| Compound | Symmetry | Functional | Result |
|---|---|---|---|
| Al2In2AsSb3 | Pmm2 | PET-OMAD-S (machine-learned potential) | shear modulus (Hill average) 23.74 GPa; Young's modulus (Hill average) 61.24 GPa; Poisson's ratio (Hill average) 0.290; Vickers hardness (empirical estimate) 3.585 GPa; longitudinal speed of sound in a polycrystal 4.004 km/s; transverse speed of sound in a polycrystal 2.179 km/s |
| Mg2ScZrAu2In2 | P-4m2 | PET-OMat-S (machine-learned potential) | shear modulus (Hill average) 24.30 GPa; Young's modulus (Hill average) 66.21 GPa; elastic constant C11 126.4 GPa; elastic constant C12 40.81 GPa; elastic constant C13 72.68 GPa; elastic constant C33 94.77 GPa |
| MoZr3Hf2N6 | P-62m | SevenNet-l3i5 (machine-learned potential) | shear modulus (Hill average) 119.9 GPa; Young's modulus (Hill average) 312.3 GPa; elastic constant C11 415.3 GPa; elastic constant C12 186.5 GPa; elastic constant C13 173.9 GPa; elastic constant C33 468.1 GPa |
| hexagonal lanthanum sesquioxide | P-3m1 | PBEsol | shear modulus (Hill average) 43.86 GPa; Young's modulus (Hill average) 117.7 GPa; elastic constant C11 216.1 GPa; elastic constant C12 130.8 GPa; elastic constant C13 86.53 GPa |
| CaMg2NBi | P4/mmm | PET-OMAD-S (machine-learned potential) | shear modulus (Hill average) 54.26 GPa; Young's modulus (Hill average) 129.6 GPa; elastic constant C11 127.6 GPa; elastic constant C12 57.38 GPa; elastic constant C13 31.51 GPa; elastic constant C33 140.1 GPa |
| BeMgCsI5 | P1 | PET-MAD-S 1.6 (machine-learned potential) | shear modulus (Hill average) 4.78 GPa; Young's modulus (Hill average) 12.02 GPa; Poisson's ratio (Hill average) 0.258; longitudinal speed of sound in a polycrystal 1.920 km/s; transverse speed of sound in a polycrystal 1.096 km/s; elastic Debye temperature 104.5 K |
| YInSe2 | R3m | PET-OMAD-S (machine-learned potential) | shear modulus (Hill average) 19.95 GPa; Young's modulus (Hill average) 51.07 GPa; Poisson's ratio (Hill average) 0.280; longitudinal speed of sound in a polycrystal 3.452 km/s; transverse speed of sound in a polycrystal 1.907 km/s; elastic Debye temperature 209.9 K |
| Zn2NiRh | P4/mmm | MACE-MPA-0 (machine-learned potential) | shear modulus (Hill average) 56.98 GPa; Young's modulus (Hill average) 152.0 GPa; elastic constant C11 249.3 GPa; elastic constant C12 70.27 GPa; elastic constant C13 141.1 GPa; elastic constant C33 171.8 GPa |